Computed values

compound & space group & system & method & remark & result \\
\hline
Li2La2Ge3 & Cmcm, no. 63 & r²SCAN meta-GGA geometry, axes labelled b, c, a from longest to shortest & LAK + Boltzmann transport with a constant mean free path & the same calculation in r2SCAN missed its lab check; so anisotropic that a polycrystal's value can lie far from the mean & apparent carrier concentration from the magnitude of the mean Hall coefficient at 295 K 1.20 ×10²² cm⁻³; Hall mobility at 295 K normalized to a 1 nm mean free path 0.667 cm²/(V s) \\
non-crystalline Al2O3 carrying 7.2 OH per nm² of surface & - & F atom (bonded to C, and to Al of the surface) of intact adsorbed CH2F2, adsorbed at an areal density of 0.90/nm² & r2SCAN on r2SCAN+rVV10 geometries & one small patch, and a learned potential made the glass; the surface is metastable, as it has a lower form & F Bader charge (ground state) -0.70 e; QTAIM charge of F in the presence of the core hole, including the hole's charge 0.02 e; Bader electrons gained by the adsorbate upon core-hole creation (overestimates the charge transfer) 0.09 \\
reaction CoCl2(OH)(g) + e⁻ → CoCl2⁺(g) + OH(g) + 2e⁻ & - & - & PBE0-D3(BJ)//ωB97X-D3(BJ) & not checked against measurements & thermodynamic energy threshold E_thr at 0 K 12.34 eV \\
initially bare anatase TiO2(101), after adsorbing 1.7 HBr per nm² & - & 1.16 nm² cell & r2SCAN+rVV10 & from a provisional projection & average O-Ti back-bond ICOHP before surface modification (bonds that stay intact, surface O that receives 1 added H) -5.92 eV; average O-Ti back-bond ICOHP after surface modification (unbroken bonds, surface O with 1 added H) -3.78 eV \\
a-Ga-Zn-O (cation ratio Ga:Zn = 1:5) & - & Zn atom (bonded to 3 O; 3.73 Å from the defect) at an O vacancy (charge 0; the missing O was bonded to 4 Zn; nearest metals Zn at 1.4 Å, Zn at 1.9 Å, Zn at 1.9 Å, Ga at 3.3 Å and Zn at 3.5 Å) & r²SCAN & not checked against measurements; a learned potential made the glass; with the core hole its sign may differ & initial-state Zn 1s binding energy relative to the average for zinc in the defect-free film 0.88 eV; initial-state Zn 1s core-level binding energy shift relative to the same atom in the defect-free structure -0.14 eV \\
amorphous Al2O3 film on amorphous InGa3Zn2O8 & - & O atom (bonded to 1 H at 0.96 Å, 1 Al at 1.88 Å and 1 Ga at 1.97 Å; bonded to the added H; 0.4 Å into the amorphous Al2O3 from the interface) at an O vacancy with added 2 H (charge +2; 0.9 Å into the amorphous InGa3Zn2O8 from the interface) in a stack & r2SCAN ΔSCF on HSE06 geometries & atoms' shifts narrowly missed their lab check; one small model of the interface; includes a wider rearrangement of the stack; includes this model's interface dipole & core-level shift (CLS) of O 1s from its mean binding energy inside the pristine (defect-free) amorphous InGa3Zn2O8 0.93 eV \\
antipolar Pbca HfO2 co-doped with 12.5% Al on the cation sublattice and 6.25% F on the anion sublattice & - & zero external stress, random alloy modelled by one Hf28Al4O60F4 SQS & LDA & not checked against measurements; a more distorted form of the stress-free polar phase is lower & energy difference from the polar Pca2_1 phase, E − E(Pca2_1) -5.9 meV per formula unit \\
a-In-Ga-O (cation ratio In:Ga = 1:2) & - & O atom (neighbours Ga at 1.86 Å (which has 4 O), Ga at 1.96 Å (5 O), Ga at 2.17 Å (5 O), In at 2.28 Å (7 O)), non-defective cell, melt-quench realization 1 & r2SCAN ΔSCF & not checked against measurements; a learned potential made the glass & O 1s core-level shift (CLS) from the mean O binding energy in the pristine film 0.14 eV \\
reaction BFI2(g) + e⁻ → BFI⁻(g) + I(g) & - & - & ωB97M-V//ωB97X-D3(BJ) & not checked against measurements & thermodynamic energy threshold E_thr at 0 K 1.27 eV \\
clean m-HfO2(-111) & - & ligand transfer O* + SOCl2 → O-SOCl* + Cl*, which hands Cl to a top Hf atom (originally bonded to 6 O), simulation cell with a 1.31 nm² cross-section parallel to the surface & r2SCAN+rVV10 & not checked against measurements; the ligand ends on another atom & ΔE from the separated reactants to the product -3.23 eV \\
F_O in amorphous In-Ga-Zn-O (In:Ga:Zn = 1:2:1) & - & O site with Ga, In and Zn neighbors at 1.83, 2.06 and 2.19 Å in the pristine host, Fermi level at the CBM, relative to ½F2 and ½O2 & HISS & a learned potential made the glass; not checked against measurements; one site in one model; may include the glass's own relaxation; includes a lasting rearrangement of the glass & charged-state formation energy (q = -1) -0.13 eV \\
β-Si3N4(0001) surface with OH and NH densities of 6.0 and 6.0 nm⁻², respectively & - & bis(acetylacetonato)dioxomolybdenum adsorbed, cell footprint 1.50 nm² & rev-vdW-DF2//r2SCAN+rVV10 & not checked against measurements; the slab has a lower form & non-dissociative adsorption energy (negative if bound) -1.21 eV \\
amorphous InGaZnO4 & - & O atom (bonded to 1 In, 1 Ga and 1 Zn; 2.56 Å from the defect) at interstitial H (charge +1; as a hydroxyl; nearest metals Ga at 2.4 Å, Zn at 2.4 Å, Zn at 2.5 Å, Zn at 2.8 Å and Ga at 2.9 Å) & r²SCAN & not checked against measurements; a learned potential made the glass; without the cell's charged background, about 0.2 eV higher per unit of positive charge; with the core hole its sign may differ & initial-state O 1s binding energy relative to the average for oxygen in the defect-free film -0.20 eV; initial-state O 1s core-level binding energy shift relative to the same atom in the defect-free structure 0.08 eV \\
surface reaction TiCl4* + AlCl2* ⟶ AlCl3* + TiCl3* on the Al-terminated Al3Ti(110) slab & - & - & optB88-vdW//rev-vdW-DF2 & this method puts whole depositions too far uphill & reaction energy E_rxn, non-interacting separate adsorbates 0.18 eV \\
α-quartz SiO2 & P3221 & As on Si's site next to interstitial H, net spin 0 μB at charge 0 and 1 μB at charge -1 & DD-r2SCAN & it has rearranged away from the named sites; one charge is never the lowest (negative U); one vibration describes it poorly; from an extrapolated curve; such barriers missed their lab check, and real ones can be far lower & classical thermal barrier for electron capture from the 1D configuration-coordinate model, starting charge state 0 0.30 eV; Marcus activation energy for electron capture by the defect in charge state 0 0.11 eV \\
4H-SiC & P63mc & P on C's site next to interstitial C, 4H polytype, charge -1, on the C site with 4 Si at 1.88 to 1.90 Å & r²SCAN & - & C Bader charge (one atom, 1.4 Å from the defect center) -1.88 e; Si Bader charge (one atom, 1.5 Å from the defect center) 2.64 e; Si Bader charge (one atom, 1.9 Å from the defect center) 2.68 e; C Bader charge (one atom, 2.0 Å from the defect center) -2.08 e; Si Bader charge (one atom, 2.5 Å from the defect center) 2.80 e; C Bader charge (mean of 2 atoms, 2.6 Å from defect centre) -2.73 e \\
non-crystalline Ta2O5 with 4.7 surface OH groups per square nanometer & - & reaction Ru(tmm)(CO)3 → Ru(tmm)(CO)2* + CO (Ru(tmm)(CO)3 = tricarbonyl(trimethylenemethane)ruthenium) at a full inhibitor layer of acetic acid (bound by AcOH + OH* → C2H3O2* + H2O; 3.9 per nm²), cell footprint 1.27 nm² & r2SCAN+rVV10 & not checked against measurements; one patch of a glass that a learned potential made; the reference layer relaxed to a lower form; the slab has a lower form & adsorbed-product state energy with respect to the isolated reactants 0.48 eV \\
diamond cubic Si & Fd-3m & Bi on Si's site next to interstitial C, charge +1, Cs symmetry, local vibrational mode: the 2nd highest of 3, mainly a stretch of Si-C & r²SCAN & - & harmonic vibrational wavenumber 951 cm-1; ω_harm (64-site cell, 1 k-point) 947 cm-1; ω_harm (¹²C → ¹³C at the defect's C) 923 cm-1; harmonic LVM frequency ω with one ³⁰Si instead of ²⁸Si at a distance of 1.74 Å from the defect C atom 944 cm-1 \\
amorphous In-Ga-Zn-O (In:Ga:Zn = 1:3:2) & - & Ga atom (neighbours O at 1.85, 1.86, 1.91 and 1.94 Å; H at 1.95 Å; nearest metal In at 2.99 Å; 1.92 Å from the defect) at an O vacancy holding one H (charge 0; as H on metal; the missing O was bonded to 2 Ga and 1 Zn; nearest metals Ga at 1.9 Å, Zn at 1.9 Å, Ga at 2.5 Å, Ga at 3.2 Å and In at 3.4 Å) & r²SCAN & a learned potential made the glass; this form is never the stable one in HSE06 & s-channel spin population in the atom's projector augmented-wave sphere 0.004 electrons; l = 1 projected spin population in the atom's PAW augmentation sphere 0.005 electrons; l = 2 spin population in the atom's PAW augmentation sphere 0.002 electrons \\
a-In-Ga-O (cation ratio In:Ga = 1:5) & - & Ga atom (bonded to 6 O at 1.91 to 2.24 Å), non-defective cell, melt-quench realization 2 & r2SCAN with semicore states & such values missed their lab check; a learned potential made the glass & C_Q(⁷¹Ga) -12.1 MHz \\
free pair of neutral scandium and barium atoms & - & lowest-energy state found, separate α and β spatial orbitals & scalar-relativistic Hartree-Fock & unlike r2SCAN's & difference between the numbers of majority- and minority-spin electrons at 0.4 Å 3; difference between the numbers of majority- and minority-spin electrons at 0.45 Å 1; difference between the numbers of majority- and minority-spin electrons at 0.7 Å 3; difference between the numbers of majority- and minority-spin electrons at 2.4 Å 1; difference between the numbers of majority- and minority-spin electrons at 2.6 Å 1 \\
TS1 structure for attack of H3PO4 on Al(OH)2(H2O)-SbH2 (a molecular model of AlSb) leading to Al–Sb cleavage in water & - & 3 further explicit waters, etchant at 1 mol/L, a path on which the metal first binds the new group; at this point: Al-O forms & B3LYP-D4/C-PCM & - & Al–Sb distance to the leaving group 2.645 Å; imag. freq. (abs. value) 125 cm-1; bond-forming Al–O distance 2.617 Å; ∠(incoming group···central atom–leaving group) 84 ° \\
planar-constrained hexagonal h-AlN with 8.33% of the cations replaced by B & - & film constrained in plane to the (0001) net of the wurtzite phase, equibiaxial strain 0%, alloy modeled by one Al44B4N48 SQS & r2SCAN+rVV10 & - & average QTAIM atomic charge of Al 2.52 e; average QTAIM atomic charge of B 2.31 e; average QTAIM atomic charge of N -2.50 e \\
polar orthorhombic (Pca21) HfO2 with Pb on 6.25% of the cation sites and compensating vacancies on 3.12% of the O sites & - & stress-free, one quasi-random Hf30Pb2O62 cell, single domain, axis 1 the long one and 3 along the polarization as counted from fluorite & HSE06 & not checked against measurements & elastic stiffness constant C44 91 GPa; elastic stiffness constant C55 79 GPa; elastic stiffness constant C66 110 GPa \\